Q: What does HSE06 hybrid DFT give for W_Hf–Ba_Hf in m-HfO2 (charge +1, spin 1/2, about C1 symmetry, nucleus: Hf with 8 O at 2.02 to 2.88 Å, 2.17 Å from the atom with the most spin) (remark: a lower, rearranged state exists)?
A: The Voronoi atomic spin population ρ is -0.007 electrons, the p-orbital spin population in the atom's PAW sphere is -0.001 electrons and the atomic d spin population ρ_d (PAW sphere) is -0.006 electrons.

Q: What does r2SCAN on HSE06 geometries give for Hf on Y's site next to Hf on Y's site in cubic Y2O3 (space group Ia-3) (charge -1, spin 1/2, on the Y site with 6 O at a mean 2.28 Å and the Y site with 6 O at a mean 2.28 Å, about C1 symmetry, nucleus: Y with 6 O at 2.27 to 2.39 Å, with the most spin)?
A: The Voronoi atomic spin population ρ is 0.168 electrons.